HSEsol predicts that trigonal AsSCl (P3m1, No. 156) (using the SbSCl cell parameters) has a computed band gap of 1.69 eV. PBE0-1/3 predicts that SiGe (P-6m2) (-0.5% biaxial strain in the (0001) plane) has a computed band gap of 1.98 eV. When Si0.5Ge0.5 (alloy, amorphous) is measured, the optical gap is 1.45 eV (film, hydrogenated a-Si,Ge:H, about 50 at.% Ge, glow discharge, Tauc plot). rVV10 predicts that rhombohedral SnZnSe₂ (R3m, No. 160) (at 4 GPa) has a computed smallest direct gap of 0.583 eV. optB88-vdW gives rhombohedral Ca₃GeN₃ (R-3, No. 148) an orientationally averaged effective hole mass (harmonic average) of 1.438 m_e. MACE-MPA-0 (machine-learned potential) gives ScTiIrGa (P4mm) (remark: without LO-TO splitting) a highest-frequency Γ mode without LO–TO splitting of 251 cm^-1. r2SCAN-L predicts that hexagonal Hf₃Zr (P-6m2, No. 187) has a cell volume per atom of 22.6 A^3/atom. PBEsol+DMFT gives tetragonal YCuMnGe₂ (I-4m2, No. 119) (-0.75% [110] uniaxial strain) a maximum long-time d-shell magnetic moment in the paramagnetic phase of 3.103 Bohr magnetons and a max. instantaneous d moment of 3.336 Bohr magnetons. HSE03 gives RhNiZn2 (P4/mmm) (remark: without LO-TO splitting) a highest-frequency Γ mode without LO–TO splitting of 267 cm^-1. HSE06 predicts that Nb2Co5Rh (I4/mmm) has a cell volume per atom of 12.0 A^3/atom. r2SCAN predicts that orthorhombic InGa₄As₂Sb₃ (Imm2, No. 44) has a unit-cell parameter a of 4.261 Å, a lattice parameter b of 21.36 Å, a c-axis lattice parameter of 6.036 Å, a D_calc of 5.494 g/cm³, a mean nearest-neighbour distance of 2.545 Å and a distance from arsenic to the closest atom in its first coordination shell of 2.458 Å. r2SCAN gives tetragonal ZrVRu₂ (P4/mmm, No. 123) (remark: without LO-TO splitting) a highest-frequency Γ mode without LO–TO splitting of 255 cm^-1. PBEsol gives Ca2MgS3 (Immm) a cell volume per atom of 20.7 A^3/atom. HISS predicts that GeSnS2Se2 (Cm) (on the lattice of ZrSnS2Se2) has a computed band gap of 1.33 eV. DD-PBE0 predicts that tetragonal BeCdO₂ (I-42d, No. 122) has a computed smallest direct gap of 3.308 eV. GFN1-xTB (tight binding) gives rhombohedral Ge₂Si₂C (R3m, No. 160) (under biaxial strain of -1.2% in the (0001) plane) a cell volume per atom of 17.8 A^3/atom. HSE06 gives tetragonal CaTi₂Ir₂ (I4/mmm, No. 139) a lowest zone-center optical phonon frequency (negative if imaginary) of 111.7 cm^-1. HSE06 gives NaMgLa2 (Pmm2) a density of states within about 0.2 eV of the Fermi energy of 0.747 states/eV per atom and a Fermi velocity averaged over the Fermi surface of 4.285 10⁵ m/s. HSE06 predicts that orthorhombic Ca₃NbN₃ (Cmcm, No. 63) has a computed smallest direct gap of 1.193 eV. HSE03+SOC gives orthorhombic VW₃N₄ (Amm2, No. 38) (using the TaW₃N₄ cell parameters) a computed band gap of 0.00 eV. PBEsol predicts that HfMoPt4 (Pmmm) has a density of states within about 0.2 eV of the Fermi energy of 0.565 states/eV per atom, a Hill-averaged shear modulus G_H of 113.5 GPa, a Young's modulus (Voigt–Reuss–Hill average) of 297.5 GPa, a Poisson's ratio (Voigt–Reuss–Hill average) of 0.311, a speed of sound (longitudinal, polycrystalline) of 4.707 km/s and an aggregate shear-wave velocity V_S of 2.465 km/s. r2SCAN gives tetragonal AgCu₂SbTe₄ (I-42m, No. 121) (at 6 GPa) a cell volume per atom of 26.9 A^3/atom. r2SCAN predicts that hexagonal Mo₂Rh₃Ni (P-6m2, No. 187) (remark: doubtful) has an elastic stiffness constant C44 of 100.7 GPa, a Poisson's ratio (Voigt–Reuss–Hill average) of 0.321, a speed of sound (longitudinal, polycrystalline) of 5.927 km/s, an aggregate shear-wave velocity V_S of 3.045 km/s and a Debye temperature (elastic) of 422.1 K. HSE06 predicts that orthorhombic La₂NiSn₃ (Pmm2, No. 25) has a cell volume per atom of 26.8 A^3/atom. HISS gives trigonal SrMn₂Sb₂ (P-3m1, No. 164) (under biaxial strain of +1% in the (0001) plane) (remark: not the ground state; doubtful: it relaxed to a cell whose proportions differ from the given one's by over 8%) a largest local magnetic moment (spin contribution) of 4.757 Bohr magnetons, an E_strain of 1.903 meV per atom and an average in-plane stress (tensile positive) of 0.990 GPa.